Hf3ZrC4 in P4/mmm | GGA-PBEsol | formation enthalpy: -1.0 eV per atom
ordered CuGaS0.5Se1.5 in C2 | HSE06 | cell volume per atom: 21 Å3/atom
CoMoN2 in P63/mmc | optB88-vdW+SOC | electronic density of states near the Fermi level (within about 0.2 eV): 0.723 states/eV per atom | maximum spin magnetic moment on a single atom: 2.306 μB | maximum absolute local orbital moment: 0.128 μB
ordered CdSnP0.5As1.5 in C2 | PET-OMat-S+D3(BJ) (machine-learned potential) | G_VRH: 23.37 GPa | Young's modulus E in the Hill approximation: 61.05 GPa | νH: 0.306 | longitudinal acoustic velocity (polycrystalline average): 3.930 km/s | speed of sound (shear waves, polycrystal): 2.077 km/s | elastic Debye temperature θD: 229.0 K